Simulation summary

Calculations on PtCaGe₂ [Immm, no. 71] with r²SCAN yield a magnetization M of 0.0 μB/atom.